compound & space group & case & functional & electron affinity (EA) [eV] & experimental value \\
\hline
orthorhombic BaZnO2 (barium zinc oxide) & Pna21, no. 33 & (100) surface plane, slab thickness = 6.3 Å & r2SCAN meta-GGA & 0.98 & - \\
rhombohedral BaSiF6 (barium fluosilicate) & R-3m, no. 166 & (11-20) surface plane, slab thickness = 3.6 Å & HSEsol+SOC & 1.54 & - \\
In2PSb & Cm & (010) surface, 10.9 Å film & DFT (PBEsol) & 4.07 & - \\
monoclinic AgGaP2S6 & C2, no. 5 & free-standing 2D crystal, 2-layer & r2SCAN meta-GGA & 4.39 & - \\
orthorhombic Cu2O (red copper oxide) & Cmcm, no. 63 & (110) surface plane, slab thickness = 13.1 Å & r2SCAN meta-GGA & 4.91 & Cu2O (cuprite, Pn-3m): electron affinity = 3.3 eV (approximate) \\
double perovskite MgLa2ZrO6 & - & (010) surface plane, slab thickness = 5.8 Å & HISS+SOC & 1.53 & - \\
monoclinic Cs2BaCd2O4 & C2/m, no. 12 & (010) surface plane, slab thickness = 4.0 Å & rVV10 & 1.76 & - \\
monoclinic Ga2Ti2O7 & P21/c, no. 14 & (010) surface plane, slab thickness = 9.8 Å & WC & 4.54 & - \\